DFT results

We ran r2SCAN+rVV10 on body-centered tetragonal In (101) on cubic GaSb (111)A and found that its shortest nearest-neighbour distance across the interface is 2.69 Å and its interfacial dipole is -0.566 eV.
When rhombohedral Bi (011̄2) on cubic BaSe (100) is calculated with r2SCAN+rVV10, the shortest nearest-neighbour distance across the interface is 3.81 Å and the interfacial dipole is 0.568 eV.